With HSE, we obtain for $\mathrm{In_{Ga}}$ in CuAu-ordered Ga$_{0.5}$Al$_{0.5}$As [P$\bar{4}$m2, tetragonal] (alloy with an ordered atomic arrangement) a sole stable charge state of 0.00 e.
Calculations on $\mathrm{Cd_{Sn}}$ in tetragonal tin monoxide with HSE (remark: this method missed its lab check) yield a sole stable charge state of 0.00 e.
With DD-RSH-CAM, we obtain for interstitial O in zinc-blende GeSi [F-43m] (remark: a further charge may be stable; a lower state may be missing; this method missed its lab check) a sole stable charge state of 0.00 e.
Calculations on interstitial O in In3AlAs4 [P-43m] (an ordered alloy) with HSE (remark: a lower state may be missing; this method missed its lab check) yield a sole stable charge state of 0.00 e.